{"compound": "BiSb3S3Te3", "space_group": "Pm", "method": "r2SCAN+D3(BJ)", "remark": "doubtful: the gap is so narrow that the bands may be inverted", "hole effective mass (harmonic mean over directions) [m_0]": 0.143}
{"compound": "Ba2AuO2Br", "space_group": "R-3m", "method": "SCAN", "remark": "doubtful", "hole effective mass (harmonic mean over directions) [m_0]": 4.517}
{"compound": "AgInSe2", "space_group": "P42/m", "system": "+1% uniaxial strain along [100]", "method": "HLE17", "hole effective mass (harmonic mean over directions) [m_0]": 1.757}
{"compound": "monoclinic Zn2Si2As3Sb", "space_group": "C2", "method": "GGA-PBEsol", "hole effective mass (harmonic mean over directions) [m_0]": 0.119, "Voigt–Reuss–Hill shear modulus [GPa]": 40.30, "polycrystalline Young's modulus (Hill) [GPa]": 101.4, "Poisson's ratio (Voigt–Reuss–Hill average)": 0.258, "longitudinal wave speed cL in a polycrystal [km s⁻¹]": 5.035}
{"compound": "n-butane (C4H10)", "method": "r2SCAN+D3(BJ)", "remark": "doubtful", "hole effective mass (harmonic mean over directions) [m_0]": 3.319}
{"compound": "Mg2GeO4", "space_group": "Fd-3m", "system": "at 7.5 GPa", "method": "r2SCAN+D3(BJ)", "hole effective mass (harmonic mean over directions) [m_0]": 0.950}
{"compound": "rhombohedral PbAs2S4", "space_group": "R-3m", "method": "r²SCAN", "hole effective mass (harmonic mean over directions) [m_0]": 0.508}
{"compound": "monoclinic Ba5MgTe5S", "space_group": "Cm", "method": "GGA-PBEsol", "hole effective mass (harmonic mean over directions) [m_0]": 0.421}
{"compound": "orthorhombic GaB2N2As", "space_group": "Fmm2", "system": "fixed AlB2N2As cell", "method": "TASK", "hole effective mass (harmonic mean over directions) [m_0]": 0.787}
{"compound": "tetragonal Y2SeO6", "space_group": "I-42m", "system": "(110) biaxial strain, ε∥ = -3%, ε⊥ = 0", "method": "GGA-PBEsol", "remark": "doubtful", "hole effective mass (harmonic mean over directions) [m_0]": 1.753}
{"compound": "YCuF6", "space_group": "R-3", "method": "r²SCAN", "remark": "doubtful", "hole effective mass (harmonic mean over directions) [m_0]": 3.013}
{"compound": "monoclinic FeNb2S6", "space_group": "Cm", "method": "rVV10", "remark": "doubtful", "hole effective mass (harmonic mean over directions) [m_0]": 2.138}
{"compound": "Sr5PbS6", "space_group": "P-31m", "method": "DFT-LDA", "hole effective mass (harmonic mean over directions) [m_0]": 0.557}
{"compound": "monoclinic C5RuSe5", "space_group": "C2/c", "system": "at p = 2 GPa", "method": "GGA-PBEsol", "hole effective mass (harmonic mean over directions) [m_0]": 0.919}
{"compound": "monoclinic Li2GeTe3", "space_group": "Cm", "system": "Cm site ordering", "method": "r²SCAN", "hole effective mass (harmonic mean over directions) [m_0]": 0.265, "frequency of the highest optical mode at Γ in the computed cell [cm-1]": 377.1, "relative energy vs. Imm2 ordering [meV per atom]": 75.81}
{"compound": "tetragonal Ca2TiO4", "space_group": "P4122", "system": "uniaxial strain ∥ [001]: +0.5%", "method": "r²SCAN", "remark": "doubtful", "hole effective mass (harmonic mean over directions) [m_0]": 2.142}